Formula & Symmetry & Theory & Remark & Formation energy [eV atom⁻¹] \\
\hline
Cs$_{4}$H$_{4}$TeS$_{3}$ & Cm & MACE-MPA-0+D3(BJ) (machine-learned potential) & - & -0.72 \\
ordered CsPbBr$_{1.5}$Cl$_{1.5}$ & Cm & DFT-PBEsol & - & -1.49 \\
Bi$_{3}$SbS$_{4}$O$_{4}$ & Amm2 & DFT-HSE06 & - & -0.71 \\
nickel copper arsenide (NiCuAs) & F-43m & DFT (LDA) & - & -0.08 \\
ordered BeSn$_{0.5}$Ge$_{0.5}$P$_{2}$ & I-4 & SOGGA11 & - & -0.34 \\
Hf2Cr3Mn & R-3m & DFT-HSE06 & doubtful: the reference from which the result counts may be unsound & 0.78 \\
radium aluminum hydride (RaAl$_{2}$H$_{6}$) & R3m & DFT-PBEsol & - & -0.02 \\
Ti5Cu & Cmmm & DFT-r2SCAN & - & 0.04 \\
Sr2TeI2 & R-3m & r²SCAN+rVV10 & - & -2.14 \\
SrZnInSi2 & Imm2 & DFT-r2SCAN & - & -0.19 \\
BaRaZrSnO6 & F-43m & DFT-HSE06 & - & -2.81 \\
intermetallic La$_{5}$Ag & P4/mmm & DFT-HSE06 & - & -0.07 \\